LuCo2Tl (Pmma)
functional: GGA-PBEsol
G: 45 GPa
Young's modulus (Y): 118 GPa

monoclinic ScSnSbS₅ (P2₁/m)
functional: r2SCAN+rVV10
mean atomic volume: 25 Å3/atom

Mn4CuZnGa2 (R-3m)
functional: r²SCAN
G: 29 GPa
Young's modulus (Y): 79 GPa

rhombohedral Mg₂OF₂ (R3̄m)
functional: r2SCAN+rVV10
E_form: -3.4 eV per atom

monoclinic La₅Al₁₂ (C2/m)
functional: r²SCAN
mass density: 3.97 g/cm³
formation energy with respect to competing phases: 87 meV atom⁻¹
cohesive energy: 4.12 eV per atom
DOS(EF): 0.45 per eV per atom

orthorhombic Cs₂Cu₂TiTe₄(001) surface (C222)
functional: r²SCAN
surface energy γ: 0.3 J m⁻²

BaFe2TiO6 (P3m1)
functional: r2SCAN+U
remark: the magnetic order is undecided
magnetic moment: 0.2 μ_B/atom

tetragonal AgCd₂AlO₄ (I4̄2m)
functional: r²SCAN
E_form: -1.6 eV per atom

monoclinic LiMnMoO₄F (C2/c)
functional: r²SCAN
mass density: 3.68 g/cm³
formation energy with respect to competing phases: 46 meV atom⁻¹
cohesive energy: 5.20 eV per atom

orthorhombic YNi₂Pd₄(171) surface (Cmmm)
functional: GGA-PBEsol
surface energy γ: 1.7 J m⁻²

orthorhombic CuMnAsO₄ (Cmcm)
functional: r2SCAN+U
bulk modulus K: 124 GPa

Co2TiSi (Fm-3m)
functional: r²SCAN
mean atomic volume: 12 Å3/atom

rhombohedral Hf₂Ti₃Fe₆Co₂Sn₃ (R3̄m)
functional: r²SCAN
magnetic moment: 0.0 μ_B/atom

tetragonal Li₂AcV₂O₆ (I4/mmm)
functional: PBEsol+DMFT at 600 K
share of the density of states projected onto magnetic ions at the poorer gap edge in dynamical mean-field theory (0 if there is no gap or a wide band sets it): 0.00 %

delta-AgV₂O₅
functional: r2SCAN+U
mass density: 5.09 g/cm³
formation energy with respect to competing phases: -3 meV atom⁻¹

triclinic Cu₃RuO₅ (P1̄)
functional: r²SCAN
mass density: 6.33 g/cm³
formation energy with respect to competing phases: 147 meV atom⁻¹
cohesive energy: 4.34 eV per atom
DOS(EF): 0.31 per eV per atom